Simulation summary

According to r2SCAN, substitutional zirconium on the hafnium site in Hf2MoPt in P4/mmm (1 of 16 replaced) has a lattice constant a of 3.336 Å, a lattice constant c of 6.489 Å, a mean distance from the doped site to its 14 nearest neighbours of 3.062 Å and a change in volume per atom of 0.167 %.
At the HSE06 level, the (111) RhNi3 surface in Pm-3m (6.2-Å-thick slab) shows a density of states within about 0.2 eV of the Fermi level of 0.243 states/eV per atom, a spin polarisation near the Fermi level of -15.11 % and a largest spin moment on one atom of 1.142 μB.